compound	experimental value	theory	electronic contribution to the relative permittivity at the HSE06 level
NaCl-type CaSe	electronic permittivity = 5.1 (rock-salt)	HSE06, on the structure from r2SCAN	4.97